First-principles data

CePd2Si2, (100)-oriented film, ≈8 Å thick, Ce → Ca substitution at the outermost Ce sites
functional: PBEsol
work function Φ: 4.07 eV

Fr2NaAlCl6 (Fm-3m), (110) surface, 10.9 Å film
functional: HSE06
ionization potential: 7.36 eV

Fe3N2 (1 0 0) (Pnma), 5.7 Å thick layer
functional: PBEsol
remark: doubtful
surface energy σ: 1.43 J m-2

ordered ZrPtGa0.5Al0.5 (P-6m2), Si dopant on a Ga site (Si_Ga), on 1 of 6 sublattice sites
functional: r²SCAN
lattice parameter along the a axis: 4.449 angstrom
lattice parameter c: 6.030 angstrom
⟨dNN⟩ (dopant site, 3-fold coordination): 2.509 angstrom
relative change in mean atomic volume: -0.232 %